First-principles data

WI₂ adsorbed on Si-terminated t-WSi₂(112) was studied in r2SCAN+rVV10//rev-vdW-DF2 (remark: the same calculation in rev-vdW-DF2 missed its lab check; some starts fell apart, so it may be short-lived), where its energy of formation from W(s), HI(g) and H₂(g) equals -3.02 eV.
atomic O adsorbed on Ir(111), with a quarter layer of O in fcc hollows (2×2) (coverage 0.98 per nm²) was studied in vdW-DF2 (remark: not checked against measurements), where its adsorption energy E_ads (negative = exothermic) equals -4.09 eV and its E_ads (vs. ½ O₂) equals -1.39 eV.
the reaction Ta(NH2)* → Ta* + NH2* on N-terminated ε-TaN(10-11) was studied in r2SCAN+rVV10//rev-vdW-DF2 (remark: this method puts whole depositions too far uphill), where its ΔEr (each adsorbed species calculated separately) equals 0.25 eV.
TaCl₅ on the bare Y₂O₃(111) surface, bixbyite structure (coverage 0.52 × 10¹⁴ cm⁻², molecular state) was studied in r2SCAN+rVV10 (remark: not checked against measurements), where its adsorption energy E_ads (negative = exothermic) equals -4.15 eV.
Within r2SCAN+rVV10//rev-vdW-DF2, the bond scission of adsorbed AlCl₂ that gives AlCl* and Cl* on copper (111) (remark: this method puts whole depositions too far uphill) is found to have a ΔEr (each adsorbed species calculated separately) of 0.07 eV.
An In atom (bonded to 5 O; 3.32 Å from the defect) at interstitial H (charge -1; as a hydroxyl; nearest metals In at 2.4 Å, Zn at 2.5 Å, In at 2.5 Å, In at 2.8 Å and In at 2.9 Å) in amorphous In-Ga-Zn oxide (In:Ga:Zn = 4:1:1) was studied in r2SCAN (remark: such values missed their lab check, which had only other elements; a learned potential made the glass; metals trap two of the electrons, and in HSE06 such forms are almost never as stable as charge +1; includes a lasting rearrangement of the glass), where its ¹¹⁵In NQCC (C_Q) equals -129 MHz and its ηQ equals 0.82.
Within optB88-vdW//r2SCAN+rVV10, bis(acetylacetonato)dioxomolybdenum adsorbed on a full inhibitor layer of aniline (bound by aniline → C6H6N* + ½ H2; 2.6 per nm²) on pristine Mo(110) (in-plane cell area 1.54 nm²) (remark: not checked against measurements) is found to have a non-dissociative adsorption energy (negative if bound) of -1.34 eV.
Within CCSD(T)//ωB97X-D3(BJ), dissociative electron capture by SbF to give Sb + F⁻ in the gas phase (remark: not checked against measurements) is found to have a thermodynamic threshold (T = 0 K) of 0.73 eV.
Within LDA + Kubo-Greenwood on PBEsol geometries, Ni₂Al₃ in the amorphous state (melt-quench model, fixed atomic positions) (remark: the same calculation in r2SCAN missed its lab check on glasses; a learned potential made the glass) is found to have a ρ(T → 0) of 106 μΩ·cm.
the oxidation of the Si–Si bond in the silicon cluster model Si(SiH₃)F₂-SiH₃ by HO₂⁻ in aqueous solution (3 extra explicit H2O, [etchant] = 1 M, multistep oxidation pathway) was studied in PBE0-D3(BJ)/SMD//B3LYP-D4 (remark: this method missed its lab check), where its activation free energy at 25 °C (largest rise from the reactants or any earlier minimum) equals 27.8 kJ mol⁻¹ and its log₁₀(k_TST/s⁻¹) per bond (25 °C, [etchant] = 1 M) equals 7.9.
Within detailed balance with unit sticking on RPBE//rev-vdW-DF2, CH₃CCH/Mo₃Si(110) (Si-terminated) (remark: the same calculation in rev-vdW-DF2 missed its lab check on binding energies) is found to have a log10(kd/s⁻¹) for desorption at 200 °C of 3.4, a log10(kd/s⁻¹) for desorption at 300 °C of 5.9 and a log10(kd/s⁻¹) for desorption at 400 °C of 7.6.
An O atom (bonded to 1 In and 2 Ga; 2.70 Å from the defect) at an O vacancy holding one H (charge +1; as H on metal; the missing O was bonded to 2 In and 2 Ga; nearest metals In at 2.0 Å, Ga at 2.3 Å, In at 2.3 Å, Ga at 2.4 Å and In at 2.9 Å) in amorphous indium gallium zinc oxide with an atomic ratio of In:Ga:Zn = 3:2:1 was studied in r2SCAN (remark: not checked against measurements; a learned potential made the glass; without the cell's charged background, about 0.2 eV higher per unit of positive charge; with the core hole its sign may differ), where its O 1s binding energy shift without final-state effects, relative to the O average in the defect-free film equals 0.23 eV and its O 1s binding energy shift in the initial-state approximation, relative to the same atom without the defect equals 0.36 eV.